Computed values

With PBEsol + Boltzmann transport, we obtain for CrB-type tungsten monoboride (remark: the same calculation in r2SCAN missed its lab check) a phonon-limited resistivity at 373 K (along a) of 21.0 μΩ cm, a phonon-limited resistivity at 373 K (along b) of 16.1 μΩ cm, a phonon-limited resistivity at 373 K (along c) of 15.2 μΩ cm and a phonon-limited resistivity at 373 K (averaged over directions) of 17.1 μΩ cm.